DFT results

* wurtzite zinc monoselenide: PBE K0 57 GPa [expt.: ZnSe (zincblende, F-43m): bulk modulus 62 GPa (ultrasonic)]
* In4P2AsSb (Cm): r2SCAN K0 57 GPa
* MoHfCN (R3m): SevenNet-l3i5 (machine-learned potential) K0 331 GPa
* caesium silver antimony iodide (Cs₂AgSbI₆) (P4/mmm, No. 123): PBE+D3 K0 19 GPa
* Li4InVO6 (Cm): PET-OMat-S (machine-learned potential) K0 53 GPa
* Ba₂CaO₉Sn₃ (P4/mmm, No. 123): rigid-ion Morse (force field) K0 155 GPa
* Eu₂STe (R3̄m, No. 166): PET-OMat-S (machine-learned potential) K0 42 GPa
* zinc-blende titanium(IV) carbide (F4̄3m, No. 216): LDA K0 181 GPa [expt.: TiC (Fm-3m): bulk modulus 254 GPa]
* CHf₂N (P4/mmm, No. 123): PBE K0 257 GPa
* bcc wolfram: WC K0 321 GPa [expt.: bulk modulus 323 GPa (298 K)]
* BaCdH₂Sn (P3m1, No. 156): PBEsol (remark: doubtful: differences from other cells or methods may come from unequal k-meshes, smearings or other settings) K0 39 GPa
* Ru4GeSn3 (R3): PET-MAD-S 1.6 (machine-learned potential) K0 140 GPa